formula, case, functional, remark, result
OH-terminated α-cristobalite SiO2(101) bearing 4.9 single Si–OH groups per square nanometer, "O atom (in C5H12CuNO; bonded to C and Cu; accepting an H bond from O) of the adsorbed product of the step O-H* + Cu(dmap)2 → O-Cu(dmap)* + Hdmap (dmap = 1-dimethylamino-2-propoxo), surface coverage 0.61 nm⁻²", r2SCAN ΔSCF on r2SCAN+rVV10 geometries, "its lab check passed, but had no case like this; the product may have lower forms", "O 1s BE (vs. E_vac of the adsorbate-free surface, one-point calibration to experiment) 537.05 eV; O 1s core-level shift with respect to the substrate line -0.92 eV; O 1s XPS shift due to initial-state effects, measured from the substrate's own peak -0.16 eV; relaxation contribution to the O 1s chemical shift with respect to the substrate peak -0.76 eV"
hydroxylated monoclinic HfO2 (-111) facet with 2.3 terminal OH and 2.3 μ-OH groups per nm², "surface O atom (bonded to H and Hf, and to Zn of the adsorbate; 0.2 Å above the adsorbate-free surface's top heavy atom) beside the adsorbed product of the step O-ZnEt* + H2O → O-Zn(OH)* + C2H6 (earlier: ZnEt2 binds at O-H and loses Et as C2H6), surface coverage 0.76 nm⁻²", r2SCAN ΔSCF on r2SCAN+rVV10 geometries, "its lab check passed, but had no case like this; the product may have lower forms", "O 1s BE (vs. E_vac of the adsorbate-free surface, one-point calibration to experiment) 537.42 eV; O 1s core-level shift with respect to the substrate line 2.22 eV; O 1s XPS shift due to initial-state effects, measured from the substrate's own peak 1.12 eV; relaxation contribution to the O 1s chemical shift with respect to the substrate peak 1.10 eV"
bare monoclinic ZrO2(-111), "surface O atom (bonded to 2 Zr, and to In of the adsorbate; level with the adsorbate-free surface's top heavy atom) beside intact adsorbed InMe3, coverage 0.75 per nm²", HSE06 ΔSCF on r2SCAN+rVV10 geometries, "its lab check passed, but had no case like this", "O 1s BE (vs. E_vac of the adsorbate-free surface, one-point calibration to experiment) 534.49 eV; O 1s core-level shift with respect to the substrate line -0.68 eV"
hydroxylated anatase TiO2(001) at a terminal OH coverage of 4.7 nm⁻², "O atom (in CH3O3S; bonded to S, and to Ti of the surface; one of 2 alike) of reacted MeSO3H (split into CH3O3S (on Ti) and H (on O)), surface coverage 0.78 nm⁻²", HSE06 ΔSCF on r2SCAN+rVV10 geometries, "its lab check passed, but had no case like this; the real surface's full reconstruction is left out; other products may be lower", "O 1s BE (vs. E_vac of the adsorbate-free surface, one-point calibration to experiment) 537.76 eV; O 1s core-level shift with respect to the substrate line 2.01 eV"